Calculated properties

When Rh(C2H4)2(acac) adsorbed on Rh(111) precovered with 5.7 NH per nm² (1.57 nm² cell, acac: acetylacetonate) is calculated with rev-vdW-DF2 (remark: this method missed its lab check on clean surfaces), the adsorption energy (negative if bound) is -1.16 eV. When SiHMe3 adsorbed on Ge(100)-(2×1), with one OH and one H on each dimer, and every OH on the same side of the row (associative (non-dissociative) adsorption at 0.78 nm⁻²) is calculated with r2SCAN+rVV10 (remark: not checked against measurements; at best metastable, as a reacted form is lower in r2SCAN+rVV10), the adsorption energy (negative if bound) is -0.41 eV. When MgCp2 adsorbed on bare Mo(110) (coverage 0.89 per nm², intact) is calculated with rev-vdW-DF2 (remark: the same calculation in r2SCAN+rVV10 missed its lab check; partly dissociated, with a bond stretched by over 18%), the adsorption energy (negative if bound) is -3.18 eV. We ran r2SCAN+rVV10 on SiH2I2 adsorbed on fluorinated bixbyite Y2O3(111), with 3.1 bridging F per nm² (coverage 0.52 per nm², intact) (remark: not checked against measurements; at best metastable, as a reacted form is lower in r2SCAN+rVV10) and found that its adsorption energy (negative if bound) is -1.58 eV. We ran optB88-vdW//rev-vdW-DF2 on SiH3CH3 adsorbed on Ni/Si-terminated NiSi(111) precovered with 1.9 (EtCp) per nm² (surface cell area 1.54 nm²) (remark: the same calculation in rev-vdW-DF2 missed its lab check on clean surfaces) and found that its adsorption energy (negative if bound) is -0.31 eV. When TaCl5 over fluorinated β-Ga2O3(010) bearing F at 2.9 nm⁻² in terminal and 8.7 nm⁻² in bridging sites (associative (non-dissociative) adsorption at 0.73 nm⁻²) is calculated with HSE06-D3//r2SCAN+rVV10 (remark: not checked against measurements; the surface is metastable, as it has a lower form), the adsorption energy (negative if bound) is -2.07 eV. When RuCp2 adsorbed on fluorinated α-Al2O3(0001), with 5.1 terminal F and 5.1 bridging F per nm² (associative (non-dissociative) adsorption at 0.73 nm⁻²) is calculated with ωB97M-V//r2SCAN+rVV10 (remark: not checked against measurements; a bond of the surface opens), the adsorption energy (negative if bound) is -1.24 eV. When Sc(acac)3 adsorbed on Al/Sc-terminated Al3Sc(111) precovered with 3.4 C2H5 per nm² (2.03 nm² cell, acac: acetylacetonate) is calculated with r2SCAN+rVV10//rev-vdW-DF2 (remark: the same calculation in rev-vdW-DF2 missed its lab check on clean surfaces; the layer rearranges into a higher form than its reference, and a lower one may exist), the adsorption energy (negative if bound) is -1.48 eV and the change in adsorption energy from the clean surface (positive if weaker) is 1.63 eV.